B1 ZrN by PBE → density of states N(E) averaged over approximately E_F ± 0.2 eV 0.342 states/eV per atom, average Fermi velocity 9.987 10⁵ m/s
manganese ruthenium oxide (MnRuO3) (R3c, No. 161), (0001)-plane biaxial strain: +2%, cell clamped out of plane by RPBE (remark: doubtful) → density of states N(E) averaged over approximately E_F ± 0.2 eV 0.431 states/eV per atom, spin polarization near E_F 98.90 %, max. atomic spin moment m_s 3.697 μB